DFT results

AsTe₂ in P2₁, neutral V_As center (site 1 of 2), 36-atom cell; PBEsol+D3; theoretical gap between filled and empty levels 0.000 eV
PPd₂Sn in Pnma, S_P center, 1 in 8; r2SCAN; density of states within about 0.4 eV of the Fermi level 0.304 states/eV per atom